First-principles data

BrC$_2$ILa$_2$ in Cm, 2D sheet, number of layers: 1 | PBE+D4 (remark: doubtful) | work function: 4.92 eV
MoReS2Te2 in Imm2, Bi substituting for Te (next to 2 Mo and 1 Re), 12.5% Bi | LAK (remark: doubtful: the average over energy may be far from the value at the Fermi level itself, and can even change the other way) | density of states within about 0.4 eV of the Fermi level: 0.303 states/eV per atom
ordered W$_{0.5}$Mo$_{0.5}$, slab model of the (001) surface, thickness ≈ 13 Å, indexed as {110} in the underlying cubic cell, Ta substituted for the outermost Mo | WC (remark: doubtful: the average over energy may be far from the value at the Fermi level itself, and can even change the other way) | density of states within about 0.2 eV of the Fermi level: 0.710 states/eV per atom
CaClF in P3m1 | LDA | hole mass (harmonic mean over directions): 2.121 m_e
cesium oxide in R-3m, (11-20) face, slab thickness = 6.4 Å | PBE0@PBE | electron affinity: 1.12 eV [experimental value: Cs2O (R-3m): electron affinity = 0.6 eV (n-type)]
CHfN$_2$Ti$_2$ in I4/mmm, (110) face, slab thickness = 6.6 Å | PBE | surface energy: 1.21 J/m²
Cu3Sn in P63/mmc, (0001) surface, 10.8 Å film | PBE | surface energy: 0.92 J/m²
Ti2CN in P4/mmm, (110) surface, 6.4 Å film | PW91 | work function: 3.37 eV
Al$_6$CuPt$_2$ in P-3m1, V$_{\mathrm{Al}}$[0] (next to 6 Al and 4 Pt), 36-atom supercell | optB88-vdW | density of states within about 0.4 eV of the Fermi level: 0.356 states/eV per atom
MoC, (10-10) film, about 8 Å thick | PBE | density of states within about 0.2 eV of the Fermi level: 0.416 states/eV per atom
AgCuPO4 in P21/c, neutral Ag-on-P antisite, 28-atom cell, from the pure elements | PET-OMat-S (machine-learned potential) | formation energy: 9.18 eV
MoReSe$_4$ in C2/m, 2D sheet, 2L | PBE+D3(BJ) | density of states within about 0.2 eV of the Fermi level: 0.445 states/eV per atom